{"compound": "Ge₃Si₃N₈", "space_group": "C2", "system": "-2% (100) biaxial strain", "method": "PBE", "remark": "doubtful", "hole mass (harmonic mean over directions) [m_e]": 1.352}
{"compound": "MoWS₃Te", "space_group": "P3m1", "system": "-1.5% (0001) biaxial strain", "method": "MACE-MPA-0+D3(BJ) (machine-learned potential)", "volume [Å³ per atom]": 18.8}